## RaFeN3 (Cmcm)
hybrid DFT (HSE06) results
theoretical Eg (direct): 1.84 eV
theoretical Eg (with SOC): 1.80 eV